Crystal	Space group	measured	Method	Result
CsV3Se2S	P21/m	-	r2SCAN+D4	bulk modulus 28 GPa
FeMoSi	No. 62	-	r2SCAN	formation enthalpy -0.30 eV per atom
CaH18Ru3Sr5	No. 44	-	r2SCAN	V/N 11.8 Å³/atom
FeHfP	No. 189	-	r2SCAN	formation enthalpy -0.97 eV per atom
HfNSc2	No. 194	-	r2SCAN	site magnetic moment (max.) 0.20 μ_B; magnetization 0.00 T; magnitude of the spin polarization at the Fermi level 0.00 %; magnetic energy difference ΔE = E_other − EFM (lowest-energy other order) -7 meV per magnetic atom
AsCaCu	No. 187	-	HSE06	calculated E_gap 0.00 eV
LiTlBr4	P21/c	-	r2SCAN+rVV10	net magnetization 0.00 μB/atom
Ca2Cu5N3	No. 123	-	r2SCAN	V/N 14.9 Å³/atom
Cs2Ge4Mg	No. 216	-	r2SCAN	calculated E_gap 1.51 eV
CdOsSc2	No. 123	-	r2SCAN+rVV10	modulus of rigidity 52 GPa; elastic modulus (E) 133 GPa
Gd3O4	No. 31	-	r2SCAN	V/N 16.8 Å³/atom
SbTe2	P-3m1	-	r2SCAN+rVV10	formation enthalpy -0.04 eV per atom
tricobalt tetraselenide (Co3Se4)	No. 12	Co3Se4 (bornhardtite, Fd-3m): density = 6.17 g/cm³	PBEsol	mass density 7.64 g/cm3; E_compound − E_competing phases 23 meV per atom; density of states at the Fermi energy 0.77 per eV per atom
Ru3Ge	P21	-	r2SCAN	formation enthalpy -0.10 eV per atom
GaMoN5Zr2	No. 1	-	r2SCAN	formation enthalpy -1.19 eV per atom
Ni2O5Sn	No. 12	-	r2SCAN+U+rVV10	V/N 11.3 Å³/atom